Calculated properties

When intact adsorbed CH2F2 on pristine TiN (100) facet (adsorbed at a surface density of 0.86 × 10¹⁴ per cm²) is calculated with r²SCAN on r²SCAN+rVV10 geometries, the work function of the adsorbate-covered surface is 2.15 eV.

When an ordered monolayer of the sulfonic acid C4H10O3S (R-SO3H → RSO3* + ½ H2, R = butyl) on Ni(111) (clean surface) (Γ = 3.85 molecules nm⁻², 1/cell) is calculated with optB88-vdW on rev-vdW-DF2 geometries (remark: not checked against measurements; noisy by about 0.05 eV), the work function of the unfunctionalized surface is 5.39 eV.

We ran r²SCAN on r²SCAN+rVV10 geometries on a Si atom (in SiH; bonded to H, and to 4 W of the surface) of the adsorbed product of the step SiH3* → SiH2* + H* (earlier: SiH4 dissociates at its bond to H) on adsorbate-free W (110) facet (adsorbed at a surface density of 0.88 × 10¹⁴ per cm²) (remark: the product may have lower forms) and found that its ground-state Bader charge of Si is 0.73 e, its net Bader charge of the core-ionized silicon atom, core-hole charge included is -0.13 e and its adsorbate's uptake of Bader electrons in response to core ionisation (overstates the charge transfer) is 1.52.

We ran one-shot HSE06 on r²SCAN+rVV10 orbitals and geometries on a free-standing (010) slab of polar orthorhombic (Pca21) ZrO<sub>2</sub> with 6 cation layers (polarization along c, 2×1 supercell of 54 Å², unpassivated, 1 La on Zr sites plus 1 H_i, dopants at the surface cation layer) (remark: not checked against measurements) and found that its E<sub>sol</sub> (from H<sub>2</sub>O and hexagonal La<sub>2</sub>O<sub>3</sub>, releasing m-ZrO<sub>2</sub>) is -1.929 eV per La.

We ran binary-encounter-Bethe (BEB) theory on G0W0 levels//ωB97X-D3(BJ) on gaseous GeH3(vinyl) (name: vinylgermane) (remark: not checked against measurements) and found that its total electron-impact ionization cross section at 12 eV is 0.285 Å², its total electron-impact ionization cross section at 15 eV is 1.64 Å², its total electron-impact ionization cross section at 20 eV is 4.05 Å², its total electron-impact ionization cross section at 30 eV is 7.40 Å², its total electron-impact ionization cross section at 50 eV is 9.69 Å² and its total electron-impact ionization cross section at 70 eV is 9.94 Å².

We ran r²SCAN+rVV10 on the band of the O-H stretch of hydrogen-bonded OH bonded to two Al (2 modes per cell) at the reacting site before the step O-H* + (O)2MoF4* → (O)3MoF3* + HF (earlier: MoF6 binds at O-H and loses F as HF, then the grafted group loses F as HF to another O-H) on α-Al<sub>2</sub>O<sub>3</sub>(0001) (hydroxylated, bridging OH: 15.3 nm⁻²) (lateral cell size 1.4 nm²) and found that its average bond length for the stretching mode is 0.968 angstrom, its bond-projected interatomic force constant in Cartesian coordinates is 45.8 eV/Å² and its length of the H···F or H···O hydrogen bond is 1.91 angstrom.

When Mg on Al's site next to Sr on La's site in rhombohedral LaAlO3 (R-3c) (in its lowest form at each charge) is calculated with DFT-r2SCAN (remark: rough, as the host's stress is far from linear; not checked against measurements), the P<sub>min</sub> (q = 0), lowest principal value of the elastic dipole tensor P<sub>ij</sub> (P > 0 for expansion) is 6.3 eV, the second-largest principal component of the elastic dipole tensor for charge state 0 (positive if the defect expands the lattice) is 17.8 eV and the largest eigenvalue of the defect force-dipole tensor at charge 0 (positive when the defect expands the lattice) is 19.8 eV.

We ran DFT-HSE06 on interstitial Hf in zinc-blende InP (F-43m) (in the lowest form on its migration path) (remark: the same calculation in r2SCAN missed its lab check) and found that its Ω<sub>rel</sub> for q = +4 with E<sub>F</sub> at the valence-band maximum is 38.1 Å3 and its Ω<sub>rel</sub> for q = +4 with E<sub>F</sub> at the conduction-band minimum is 94.8 Å3.

We ran HSE06-D3(BJ)//r²SCAN+rVV10 on the reaction N-H* + ZnMe2 → N-ZnMe* + CH4 (first ligand exchange) on β-Si3N4(0001) with 6.0 NH2 and 6.0 NH per nm² (1.50 nm² cell) and found that its lowest unoccupied orbital energy of the slab on the vacuum scale after the step, once any gaseous product has left is -0.85 eV.

We ran PBE0-D3(BJ)//ωB97X-D3(BJ) on the gas-phase ligand exchange BBr3 + SiCl4 → BBr2Cl + SiBrCl3 (remark: not checked against measurements) and found that its enthalpy of the singlet transition state relative to the separated reactants at 298 K is 119.5 kJ/mol.

When the reaction Ru(Me-amd)2* + H* → Ru(Me-amd)* + HMe-amd* on Al/Ru-terminated RuAl(110) (HMe-amd: N,N'-dimethylacetamidine, Me-amd: N,N'-dimethylacetamidinate) is calculated with optB88-vdW//rev-vdW-DF2 (remark: the same calculation in rev-vdW-DF2 missed its lab check; the saddle is only one stage's, and another may be higher; the barrier may be far too high, as the path may not begin at the reactant's lowest pose; DFT didn't follow the whole path), the E<sub>act</sub> vs. separately adsorbed reactants is 2.37 eV.

We ran PBEsol on HSE06 geometries on an N dangling bond (backed by two Ga and one Al) with O in place of the N (charge 0; 1.2 Å into the Al0.25Ga0.75N from the interface at the N face (000-1) of Al0.25Ga0.75N; nearest its centre are O at 0.0 Å, Al at 1.8 Å and Ga at 1.9 Å) in a stack of Al<sub>2</sub>O<sub>3</sub>/Al<sub>0.25</sub>Ga<sub>0.75</sub>N(0001) (remark: atoms' shifts narrowly missed their lab check; one small model of the interface; the glass has partly ordered) and found that its Al 2p ΔBE due to the defect (initial state, single atom, r = 1.8 Å from the defect centre) is 0.18 eV, its defect-induced Ga 2p BE shift without final-state effects (mean of 2 atoms 1.9 Å from the defect center) is 0.12 eV, its N 1s ΔBE due to the defect (initial state, single atom, r = 2.9 Å from the defect centre) is -0.05 eV, its Al 2p ΔBE due to the defect (initial state, single atom, r = 2.9 Å from the defect centre) is 0.02 eV, its defect-induced N 1s BE shift without final-state effects (mean of 2 atoms 3.0 Å from the defect center) is 0.00 eV and its defect-induced N 1s BE shift without final-state effects (mean of 2 atoms 3.1 Å from the defect center) is 0.06 eV.

When the transition state in the aqueous oxidation of the Ge-H bond of Ge(GeH3)3-H (a cluster model of germanium) by H2O2 with HCl (3 further explicit waters, etchant at 1 mol/L, its parts already together, one-step oxidation; at this point: Ge-O forms, H-O forms, Ge-H breaks and O-O breaks) is calculated with B3LYP-D4/C-PCM, the distance between the central Ge and the leaving H is 1.619 angstrom, the imaginary frequency (absolute value) is 799 1/cm, the forming Ge–O bond distance is 2.963 angstrom and the angle between the forming bond and the leaving-group bond is 18 deg.

We ran rev-vdW-DF2//r²SCAN+rVV10 on the removal of one surface atom as CCl2(g) on diamond(100) slab with Cl surface coverage of 19.8 atoms per square nanometre, built from the bare (2×1) surface with symmetric dimers (lateral cell area of 1.01 nm²) (remark: not checked against measurements; a rebuilt layer, which a real surface needn't reach; an upper bound; r2SCAN+rVV10's magnetism here may be an artefact) and found that its minimum removal energy over the sites sampled, any ligands coming from the surface is 4.66 eV.

We ran r²SCAN+rVV10 on a metal-ferroelectric-metal stack of (001)-oriented P4mm KNbO<sub>3</sub> and V(001) electrodes at zero bias (16 cation planes thick, ending in NbO2 below and KO above, bcc V strained to fit the film, abrupt single-domain model, polarized away from the top interface) (remark: not checked against measurements; the electrode is strained by up to 5.8%; carriers spilled into the film in r2SCAN+rVV10, so barriers and fields reflect a pinned band edge, not the interface) and found that its OOP polarization at E = 0 for the atomic configuration at the center of the film is 38.6 μC cm⁻².

We ran r²SCAN+rVV10 on the reaction H2S(g) → S(surface) + H2(g) on initially bare Ge(100), with buckled dimers (p(2×2)), after adsorbing 12.5 S per nm² (1.28 nm² cell) (remark: this method missed its lab check on metals; a rebuilt layer, which a real surface needn't reach) and found that its average reaction energy from zero to this coverage is -0.73 eV.

When an Au interstitial defect (Au<sub>i</sub>) in HZO (Cmmm) is calculated with DFT-r2SCAN (remark: the spin is unsure; a lower state may be missing), the unpaired electron number in the q = +5 state is 0.0, the unpaired electron number in the q = +4 state is 1, the unpaired electron number in the q = +3 state is 0.0, the unpaired electron number in the q = +1 state is 0.0, the unpaired electron number in the q = -1 state is 0.0 and the Au local moment for q = +4 (PAW sphere) is 0.33 Bohr magnetons.

When a Ga atom (bonded to 4 O at 1.85 to 1.88 Å) in amorphous In-Ga-Zn-O (In:Ga:Zn = 1:4:1) (non-defective cell, melt-quench realization 6) is calculated with LAK on r²SCAN geometries (remark: such values missed their lab check; a learned potential made the glass), the C_Q (e²qQ/h) of ⁷¹Ga is 16.3 MHz.

We ran HSE06 ΔSCF on r²SCAN+rVV10 geometries on a surface O atom (bonded to 2 Ti, and to Hf of the adsorbate; level with the adsorbate-free surface's top heavy atom; one of 2 alike) beside reacted Hf(NMe2)4 (split into C6H18HfN3 (on O and Ti) and C2H6N (on Ti)) on clean rutile TiO<sub>2</sub>(110) surface (adsorbed at a surface density of 0.87 × 10¹⁴ per cm²) (remark: its lab check passed, but had no case like this; other products may be lower) and found that its O 1s binding energy (referenced to the vacuum level of the adsorbate-free surface, calibrated to one measured line) is 535.95 eV and its O 1s core-level shift with respect to the substrate line is -0.19 eV.

When Zr(NH<sub>2</sub>)Cl<sub>3</sub> + NH<sub>3</sub> → Zr(NH<sub>2</sub>)<sub>2</sub>Cl<sub>2</sub> + HCl (gas-phase protonolysis) is calculated with r²SCAN-D4//ωB97X-D3(BJ) (remark: the same calculation in ωB97M-V missed its lab check on activation energies; the saddle lies below the separated products; a lower saddle may exist), the enthalpy of the singlet transition state relative to the separated reactants at 298 K is 76.3 kJ/mol.

We ran RPBE ΔSCF on r²SCAN+rVV10 geometries on an O atom (bonded to C and Si, and to Ru of the surface; one of 2 alike) of intact adsorbed (3-aminopropyl)triethoxysilane on bare Ru(0001) (coverage 0.63 per nm²) (remark: not checked against measurements) and found that its core-level O 1s binding-energy shift (relative to O bonded to C and Si in gaseous APTES, after adding the adsorbate-free surface's work function) is 0.46 eV.

We ran RPBE on r²SCAN geometries on Au on Ru's site in Ru2Al3 (I4/mmm) (remark: not checked against measurements) and found that its Au impurity formation energy, referenced to bulk Au and bulk Ru is 0.69 eV.

When an In atom (bonded to 5 O; 3.50 Å from the defect) at an O vacancy (charge 0; the missing O was bonded to 2 In and 1 Zn; nearest metals In at 1.2 Å, In at 2.1 Å, Zn at 2.2 Å, Zn at 3.1 Å and In at 3.4 Å) in a-In-Zn-O (cation ratio In:Zn = 5:1) is calculated with DFT-r2SCAN (remark: not checked against measurements; a learned potential made the glass; with the core hole its sign may differ), the initial-state In 1s core-level binding energy shift relative to the In average in the defect-free film is 0.35 eV and the change in the atom's initial-state In 1s binding energy on introducing the defect is 0.04 eV.

When Zr diffusion by exchange with a vacancy in molybdenum monocarbide (P-6m2) (substituting for Mo, as a complex with a vacant Mo site) is calculated with DFT-r2SCAN (remark: not checked against measurements), the E<sub>b</sub>(solute–vacancy), with E<sub>b</sub> > 0 for attraction is 0.53 eV.

We ran r²SCAN+rVV10 on partially Br-exchanged GaN(10-10) (6.1 NH<sub>2</sub> per nm² replaced by Br), originally with one NH<sub>2</sub> on each top Ga and one H on each top N (lateral cell area of 0.99 nm²) (remark: from a provisional projection) and found that its mean Br-Ga ICOHP for added Br bonded to 1 Ga is -6.46 eV and its ICOBI-derived mean bond order of Br–Ga bonds formed by added Br having 1 Ga in the first coordination shell is 0.91.

We ran DFT-r2SCAN on amorphous indium tungsten oxide (In:W = 14:1 in atomic ratio) with interstitial hydrogen (E<sub>F</sub> at the CBM, referenced to ½H<sub>2</sub>) (remark: a learned potential made the glass; not checked against measurements; single trapped electrons weren't searched, and may be lower in hybrids; some of its traps are shallow in r2SCAN, and may ionise in a larger cell) and found that its root-mean-square deviation of the formation energy from its site average, charge -1 is 0.39 eV.

When an O atom (neighbours Ga at 1.84 Å (which has 4 O), Ga at 1.89 Å (4 O), Zn at 2.01 Å (5 O); 2.53 Å from the defect) at an O vacancy with one H 3.9 Å away (charge -1; as H on metal; the missing O was bonded to 2 In and 1 Ga; the metals nearest to the vacant site are In at 1.6 Å, In at 2.0 Å, In at 2.9 Å, In at 3.5 Å and Ga at 3.5 Å) in a-InGaZnO<sub>4</sub> at a low density of 5.24 g/cm³ is calculated with DFT-r2SCAN (remark: such values missed their lab check; a learned potential made the glass; metals trap two of the electrons, and in HSE06 such forms are almost never as stable as charge +1), the ¹⁷O QCC (C_Q) is 4.70 MHz and the η<sub>Q</sub> is 0.42.

When an ordered monolayer of the carboxylic acid C9H18O2 (R-COOH → RCOO* + H*, R = octyl, H* on a surface anion) on pristine (0001) surface of hexagonal La<sub>2</sub>O<sub>3</sub> (Γ = 3.74 molecules nm⁻², 2/cell) is calculated with r²SCAN+rVV10 on rev-vdW-DF2 geometries (remark: this kind of calculation missed its lab check; such changes were mostly too negative; includes a rearrangement of the surface), the work function change upon coating (vacuum level shift, no band bending) is -0.92 eV.

We ran r²SCAN on HSE06 geometries on Pd replacing Mg (Pd<sub>Mg</sub>) in magnesium oxide (Fm-3m) (charge +1, spin 1/2, about D4h symmetry, nucleus: Mg with 6 O at 2.07 to 2.15 Å, 3.01 Å from the atom with the most spin, mean of 8 alike) and found that its ²⁵Mg quadrupolar coupling constant C<sub>Q</sub> is 1.88 MHz and its N↑ − N↓ in the atom's Voronoi cell is -0.002 electrons.

We ran LAK on r²SCAN geometries on an O atom (bonded to 3 Ga at 1.86 to 2.24 Å) in a-In-Ga-O (cation ratio In:Ga = 1:5) (non-defective cell, melt-quench realization 8) (remark: such values missed their lab check; a learned potential made the glass) and found that its ¹⁷O QCC (C_Q) is 5.60 MHz.

We ran rev-vdW-DF2 with spin-orbit coupling on the GaS monolayer supported on a polar α-In<sub>2</sub>Se<sub>3</sub>-like Ga<sub>2</sub>Te<sub>3</sub> monolayer (commensurate 2×2/√3×√3 heterobilayer, twist angle 30°, strain applied to the polar layer, whose dipole points at GaS on its 4-fold coordinated face) (remark: not checked against measurements) and found that its minus the ionisation energy measured to the vacuum above, at Γ in the supercell's folded Brillouin zone is -4.591 eV, its layer 1 character of the valence-band maximum (bottom layer = 1) is 100 %, its layer 2 character of the valence-band maximum (bottom layer = 1) is 0.00 %, its conduction band minimum relative to the vacuum above (at 0.13 of the way from M to K in the supercell's folded zone) is -4.436 eV, its fraction of the CBM probability density in layer 1 from the bottom is 100 % and its fraction of the CBM probability density in layer 2 from the bottom is 0.00 %.

When the reaction SiH2(NHtBu)2 → SiH2(NHtBu)* + NHtBu* (dissociative adsorption) on bare Si(100) in the buckled-dimer p(2×2) phase (periodic cell with a 1.18 nm² cross section) is calculated with r²SCAN+rVV10 (remark: crowded by its periodic images), the d<sub>TS</sub>(Si-Si) for the new bond is 2.55 angstrom, the TS bond length of the new N-Si bond is 1.86 angstrom and the TS bond length of the scissile Si-N bond is 2.12 angstrom.